Computed values

Rb₄Zn₃F₁₀ (I4/mmm)
functional: r2SCAN
mean Bader charge (Rb): 0.90 e
mean Bader charge (Zn): 1.51 e
mean Bader charge (F): -0.81 e